First-principles data

[rVV10] C18H16Cl2N4O2S2 in P-1: electron effective mass = 2.12 m0
[optB86b-vdW] Bi2LaLi2Na in P-3m1: C33 = 61.80 GPa, C44 = 31.06 GPa, VRH Poisson's ratio = 0.189, isotropic aggregate VP = 3.420 km s⁻¹, vt (polycrystal) = 2.119 km s⁻¹, Debye temperature from elastic constants = 235.7 K